Computed values

Sc₂HfRu₃ (P4/mmm, no. 123), neutral hydrogen interstitial, 24-atom cell / HSE06 / density of states within about 0.4 eV of the Fermi level: 0.391 states/eV per atom
AgNCO (P21/m) / r²SCAN+D3(BJ) / mean spacing of the layers: 5.602 Å